Computed values

According to r²SCAN, Cs2UO2Cl4 in C2/m has a static dielectric constant ε0 of 6.
At the r²SCAN level, Ag3PO4 in P-43m shows a crystallographic density Dx of 6.091 g/cm³, a mean NN distance of 1.844 Å, an a of 4.850 Å and a ⟨dNN⟩ (Ag site, 4-fold coordination) of 2.346 Å. When Ag3PO4 (P-43n) is measured, the density is 6.37 g/cm³.
At the PET-MAD-S 1.6 (machine-learned potential) level, LuCuMgAs2 in P3m1 shows a ΔEf of -0.9 eV/atom.
At the vdW-DF2 level, Fe3Co3Cu4 in P3m1 (on the lattice of Fe3Co3Pd4) shows a near-Fermi-level density of states (DOS, window half-width ≈ 0.2 eV) of 0.918 states/eV per atom, a degree of spin polarisation around EF of -61.83 % and a largest local spin magnetic moment μ_spin of 2.625 μ_B.
At the HSE06 level, Mn3Pt2PdNi6 in Pmm2 (remark: doubtful: it includes the strain energy of another functional's geometry) shows a ΔEf of -0.4 eV/atom.
At the CHGNet 0.3.0 (machine-learned potential) level, FeGaO4 in I41md shows an isotropic shear modulus μ (Hill approximation) of 43.12 GPa, an isotropic Young's modulus in the Voigt–Reuss–Hill (VRH) scheme of 114.2 GPa, a polycrystalline Poisson's ratio ν (Hill average) of 0.325, a polycrystalline P-wave velocity of 5.744 km/s, a polycrystalline transverse sound velocity of 2.927 km/s and a Debye temperature ΘD from the average sound velocity of 447.0 K.
At the r²SCAN level, Na2ScBiSe2S2 in P2/m shows a ΔEf of -1.4 eV/atom.
According to RPA@r2SCAN, TaMoSi2C4 in P3m1 has a ΔEf of 0.2 eV/atom.
At the PET-OMat-S (machine-learned potential) level, TaMo2 in Fd-3m shows a softest optical mode frequency at q = 0 (negative if unstable) of 110.2 1/cm.
At the HSE12 level, L11 AgSbTe2 shows a near-Fermi-level density of states (DOS, window half-width ≈ 0.2 eV) of 0.127 states/eV per atom.
At the HSE06 level, YAl2CNO in R-3m (on the lattice of ScAl2CNO) shows a theoretical band gap of 0.8 eV.
At the rVV10 level, C4MnNS5 in C2/c (under 1 GPa) shows a maximum distance from Mn to its first-shell neighbors of 1.843 Å and a volumetric change of -7.815 %.
According to GGA-PBEsol, InF3 in R-3c (+1.5% biaxial strain in the (0001) plane) (remark: without LO-TO splitting) has a highest phonon wavenumber at q = 0 (without LO–TO splitting) of 585 1/cm.
According to HSEsol, ordered SnS0.5Se0.5 in P4/mmm has a theoretical band gap of 0.0 eV.
According to GGA-PBEsol, Co2NiIr2Al5 in P1 (Cm order) has a volume per atom of 12 Å³ per atom.
At the LDA (VWN) level, ReNiSn in P-43m shows a near-Fermi-level density of states (DOS, window half-width ≈ 0.4 eV) of 1.085 states/eV per atom and a largest local spin magnetic moment μ_spin of 0.001 μ_B.
At the HSE03+SOC level, SnMo2Se8 in P-3m1 shows a near-Fermi-level density of states (DOS, window half-width ≈ 0.4 eV) of 0.475 states/eV per atom.
According to HSE06, CdCo2AsP in I4mm has a total magnetic moment per atom of 0.3 μB per atom.
According to SCAN, V3Fe2Pt in P3m1 (using the Mn3Fe2Pt cell parameters) has a near-Fermi-level density of states (DOS, window half-width ≈ 0.2 eV) of 1.203 states/eV per atom.
At the PET-OMat-S (machine-learned potential) level, Ti3CoS6 in R3 (R3 order with 55% unlike pairs) shows an ω_max(Γ) of the simulation cell of 366.4 1/cm and an energy difference ΔE with respect to the R-3 ordered configuration of 73.72 meV/atom.
At the LDA level, stannite-type Cu2ZnGeSe4 (-1% isotropic strain within the (100) plane) shows a strain energy of 1.141 meV/atom and a half-trace of the in-plane stress tensor (compression negative) of -0.882 GPa.
According to r2SCAN+rVV10, C2H8MgN2O4S2 in P21/c (at 8 GPa) has a theoretical min. direct gap of 4.144 eV.
At the GGA-PBEsol level, Mn3Al2Ge in Cmmm shows an a of 3.799 Å, a lattice constant b of 11.39 Å, a lattice constant c of 3.503 Å, a crystallographic density Dx of 6.384 g/cm³ and a mean NN distance of 2.574 Å.
According to r²SCAN, ordered Sn0.2Ge0.8S0.6Te0.4 in R3m (+1.6% isotropic strain within the (0001) plane) (remark: doubtful) has a mh* (harmonic average over directions) of 0.353 mₑ.